DFT results

[r²SCAN] orthorhombic Ta2O5 in Pbam, uniaxial strain ε = +1% along [100]: mean electron mass = 0.72 electron masses
[EV93] monoclinic C3H2F6O4S2 in P21, pressurized to 1 GPa (remark: doubtful): mean electron mass = 4.09 electron masses
[GGA-PBEsol] tetragonal LuGaH4F2 in I4/mmm: mean electron mass = 0.34 electron masses
[r²SCAN-L] trigonal Pb2Zn2SeTe3 in P3m1: mean electron mass = 0.45 electron masses
[LDA] triclinic SeS in P1, (001) in-plane biaxial strain of +3%, no out-of-plane cell relaxation (remark: doubtful): mean electron mass = 0.83 electron masses
[rSCAN] Tl2HgSnS4 in C2 (remark: doubtful): mean electron mass = 0.43 electron masses
[GGA-PBEsol] trigonal ZnS in P3m1: mean electron mass = 0.17 electron masses [measured: ZnS (phase not stated): electron mass = 0.28 m_e (300 K)]
[GLLB-SC] CaZn2O3 in P3m1, at 6 GPa: mean electron mass = 0.33 electron masses